Within HSE06, Ga-site Co (Co_Ga) in GaN (charge -1, spin 3/2, about C3v symmetry, nucleus: Ga with 4 N at 1.91 to 1.96 Å, 3.18 Å from the atom with the most spin, mean of 6 alike) is found to have a C_Q(⁶⁹Ga) of -13.1 MHz, a η of 0.16, a Voronoi atomic spin population ρ of 0.004 electrons and a d-orbital spin population in the atom's PAW sphere of 0.002 electrons.